| crystal | space group | system | method | result |
|---|---|---|---|---|
| InAlS<sub>3</sub> | Cm | - | optB88-vdW | hole effective mass (harmonic mean over directions) 0.773 m0 |
| ScAlN2 | R-3m | +2% biaxial strain in the (11-20) plane | PBE | hole effective mass (harmonic mean over directions) 0.469 m0; strain energy E<sub>s</sub> 11.92 meV/atom; half-trace of the in-plane stress tensor (compression negative) 9.453 GPa |
| Na<sub>3</sub>BiSe<sub>3</sub> | P2<sub>1</sub>3 | at a pressure of 2 GPa | r2SCAN | hole effective mass (harmonic mean over directions) 1.125 m0 |
| ordered In<sub>0.25</sub>Ga<sub>0.75</sub>Se<sub>0.75</sub>S<sub>0.25</sub> | P3m1 | - | r²SCAN+rVV10 | hole effective mass (harmonic mean over directions) 0.327 m0 |